Computed values

CsBr2F (space group P4/mmm) by DFT (r2SCAN) => mass per unit volume 3.85 g/cm3
Mg₂Sc (space group Cmcm) by DFT (r2SCAN) => mass per unit volume 2.22 g/cm3, energy relative to competing phases 74 meV/atom, cohesive energy (E_coh) 2.44 eV atom⁻¹, DOS(EF) 0.72 per eV per atom